| Formula | Space group | Case | Functional | Result |
|---|---|---|---|---|
| Li-Ba-Bi compound LiBaBi | P-62m, no. 189 | under uniaxial strain of -1% in the [0001] direction | DFT-PBE | ΔE vs. the undeformed cell 0.495 meV per atom; axial stress under uniaxial loading (tensile positive) -0.435 GPa |
| hexagonal FeSe | P63/mmc | - | DFT-PBE | net magnetic moment μ 1.19 μ_B/atom |
| Li-In compound LiIn | Pm-3m, no. 221 | at the lattice parameters of LiPb | revPBE+D3(BJ) | C44 29.22 GPa; Poisson's ratio (Voigt–Reuss–Hill average) 0.192 |
| K2NaCl3 | P-3m1 | -0.75% biaxial strain in the (0001) plane | DFT-PBEsol | lowest q = 0 optical phonon frequency ν_opt (minus sign if imaginary) 77.08 cm-1; average high-frequency dielectric constant 2.465; static refractive index n(0) averaged over directions 1.570; linear birefringence (e-ray index minus o-ray index) 0.006 |